First-principles data

AgCdAsO4 (space group I-4, no. 82) by PBEsol+D3 -> calculated E_gap 0.6 eV
tellurium disulfide (TeS2) (space group R-3m, no. 166) by HSE06+D3 -> calculated E_gap 0.8 eV
Ta-Ti compound Ta3Ti5 (space group P4/mmm, no. 123) by r2SCAN+D3(BJ)+SOC -> calculated E_gap 0.0 eV
1T-hafnium diselenide (space group P-3m1, no. 164), biaxial ε∥ = +0.75%, (0001) plane by TASK -> calculated E_gap 1.4 eV [observed: unstrained HfSe2 (P-3m1): band gap = 1.13 eV]
Ag6N2O6SeS (space group R3) by DFT (LDA) -> calculated E_gap 1.0 eV
cadmium antimonide (CdSb2) (space group I4122, no. 98), (110)-plane biaxial strain: +1.5%, cell clamped out of plane by DFT-r2SCAN (remark: doubtful: the gap is so narrow that the bands may be crossed or inverted) -> calculated E_gap 0.1 eV
Li-Ti-Rh-Pb compound LiTiRhPb (space group F-43m, no. 216), external pressure of 5 GPa by DFT-HSE06 -> calculated E_gap 1.6 eV
Cu2HgZrSe2Te2 (space group Fmm2, no. 42), biaxial ε∥ = +1%, (100) plane by DFT-HSE06 -> calculated E_gap 1.0 eV